First-principles data

A neutral Sn vacancy (site 1 of 3) in Sn3GeO8 [Pmmm] (24-atom cell) was studied in DFT (r2SCAN), where its mean outward shift of the defect site's first shell of neighbours equals 0.075 Å and its largest shift of a host atom equals 0.115 Å.

The neutral P vacancy (VP) in Al3 N2 P1 [I-4m2] (calculated in a cell of 54 atoms) was studied in DFT (r2SCAN), where its mean outward shift of the defect site's first shell of neighbours equals -0.221 Å and its largest shift of a host atom equals 0.353 Å.

Within DFT (r2SCAN), the neutral Se vacancy (VSe) in S2 Se1 Si1 Y4 [P2/m] (calculated in a cell of 32 atoms) is found to have a mean outward shift of the defect site's first shell of neighbours of -0.028 Å and a largest shift of a host atom of 0.046 Å.

Within DFT (r2SCAN), the neutral Zr vacancy (VZr) in Al1 Co2 Zr2 [Immm] (calculated in a cell of 30 atoms) is found to have a mean outward shift of the defect site's first shell of neighbours of 0.007 Å and a largest shift of a host atom of 0.162 Å.

A neutral O vacancy (site 1 of 4) in TeSO4 [Cc] (24-atom cell) was studied in hybrid DFT (HSE06) (remark: doubtful: a label or description may not fit the structure that was computed), where its mean outward shift of the defect site's first shell of neighbours equals -0.529 Å.

A neutral Y-on-Zn antisite defect (YZn) in In1 S3 Y1 Zn1 [Cmcm] (calculated in a cell of 36 atoms) was studied in hybrid DFT (HSE06) (remark: doubtful: the cell's symmetry or starting geometry may have kept it from a lower structure), where its mean outward shift of the defect site's first shell of neighbours equals 0.018 Å and its largest shift of a host atom equals 1.043 Å.

The neutral Se vacancy (VSe) (site 5 of 6) in Mg1 Pb3 Se6 Sn2 [P3m1] (calculated in a cell of 36 atoms) was studied in DFT (r2SCAN), where its mean outward shift of the defect site's first shell of neighbours equals -0.121 Å and its largest shift of a host atom equals 0.246 Å.

A neutral Zn-on-Pd antisite defect (ZnPd) in Ge2 La1 Pd1 Zn1 [I-4m2] (calculated in a cell of 25 atoms) was studied in DFT (r2SCAN), where its mean outward shift of the defect site's first shell of neighbours equals -0.001 Å and its largest shift of a host atom equals 0.062 Å.

A neutral Mg-on-Zn antisite defect (MgZn) in Ga1 Mg6 Zn1 [C2/m] (calculated in a cell of 32 atoms) was studied in DFT (r2SCAN), where its mean outward shift of the defect site's first shell of neighbours equals 0.077 Å and its largest shift of a host atom equals 0.171 Å.

A neutral Mn vacancy in half-Heusler NiMnSb [F-43m] (24-atom cell) was studied in DFT (r2SCAN), where its mean outward shift of the defect site's first shell of neighbours equals 0.036 Å and its largest shift of a host atom equals 0.036 Å.

Within DFT (r2SCAN), a neutral Pt vacancy (next to 4 Fe and 8 Ni) in Fe3Pt4Ni5 [P-4m2] (48-atom cell) is found to have a mean outward shift of the defect site's first shell of neighbours of -0.073 Å and a largest shift of a host atom of 0.183 Å.

Within DFT (r2SCAN), a neutral Ti-on-Nb antisite in Ti4NbCN4 [I4/mmm] (50-atom cell) is found to have a mean outward shift of the defect site's first shell of neighbours of -0.032 Å and a largest shift of a host atom of 0.032 Å.

The neutral N vacancy (VN) (next to 3 Mo and 3 Nb) in Mo1 N4 Nb3 [P-6m2] (calculated in a cell of 32 atoms) was studied in DFT (r2SCAN), where its mean outward shift of the defect site's first shell of neighbours equals -0.031 Å and its largest shift of a host atom equals 0.087 Å.

Within DFT (r2SCAN), a neutral Ga-on-In antisite defect (GaIn) in As2 Ga3 In1 P2 [P3m1] (calculated in a cell of 32 atoms) is found to have a mean outward shift of the defect site's first shell of neighbours of -0.124 Å and a largest shift of a host atom of 0.154 Å.

Within DFT (r2SCAN), a neutral Co-on-Y antisite defect (CoY) in Co3 Ge1 Y2 [R-3m] (calculated in a cell of 24 atoms) is found to have a mean outward shift of the defect site's first shell of neighbours of -0.059 Å and a largest shift of a host atom of 0.385 Å.

Within DFT (r2SCAN), a neutral Nb-on-Zr antisite defect (NbZr) (site 1 of 2) in N5 Nb1 Zr4 [R-3m] (calculated in a cell of 30 atoms) is found to have a mean outward shift of the defect site's first shell of neighbours of 0.041 Å and a largest shift of a host atom of 0.201 Å.